DFT results

We ran r2SCAN on the ZrRuAl (100) surface in #63 (6.1 Å film) and found that its γ_surf is 2.14 J/m^2.
When the V4Fe5Ga (110) surface in #123 (6.0 Å film) is calculated with MS-PBEl (remark: doubtful: it includes the strain energy of another functional's geometry), the γ_surf is 2.48 J/m^2.
We ran PBEsol on the MgZn2-type KAg2 (10-10) surface (9.9 Å film) and found that its γ_surf is 0.36 J/m^2.
We ran LDA on the (100) surface of UCuAs2 in P4/nmm (5.9 Å film) (remark: doubtful: it includes the strain energy of another functional's geometry) and found that its γ_surf is 1.58 J/m^2.
We ran HSE06 on the (11-20) surface of HgGa4P4Se in R3m (7.8 Å film) and found that its γ_surf is 0.61 J/m^2.
When the KPF6 (11-20) surface in #148 (11.0 Å film) is calculated with PBEsol, the γ_surf is 0.07 J/m^2.
When the Rh3Si (101) surface in #140 (10.8 Å film) is calculated with MS1 (remark: doubtful: it includes the strain energy of another functional's geometry), the γ_surf is 2.23 J/m^2.
We ran HSEsol on the AuGaTe3 (010) surface in #2 (12.8 Å film) (remark: doubtful: it includes the strain energy of another functional's geometry) and found that its γ_surf is 0.21 J/m^2.